DFT results

Crystal & Symmetry & Functional & Result \\
\hline
Rb$_{2}$Cu$_{2}$HfSe$_{4}$ & C2/m, monoclinic & r2SCAN+SOC & valence-band spin splitting Δ$_{v}$ 0.00 meV; VB spin-splitting coefficient α 0.00 eV Å; magnitude of the conduction-band spin splitting 0.00 meV; conduction-band spin-splitting coefficient α 0.00 eV Å \\
AgAuBr$_{3}$ & P-1, triclinic & r2SCAN+rVV10 & size of the spin moment per gold atom with spin-orbit interaction included 0.19 μ_B \\
Ta8Co & I4/mmm & r²SCAN & size of the spin moment per cobalt atom with spin-orbit interaction included 1.41 μ_B; total spin magnetic moment with spin-orbit coupling 0.56 μB per formula unit \\
CsLuMo$_{2}$O$_{8}$ & P-3m1, trigonal & r2SCAN shifted to the HSE06 gap & absorption threshold for vertical transitions at α = 1 μm⁻¹ 5.64 eV; calculated absorption edge offset above E$_{g}$ 0.06 eV; absorption threshold for vertical transitions at α = 10 μm⁻¹ 5.71 eV; coefficient of direct absorption for 589 nm light 0.00 per μm; theoretical maximum power conversion efficiency of a 0.5 μm thick solar cell from direct absorption 0.0 % \\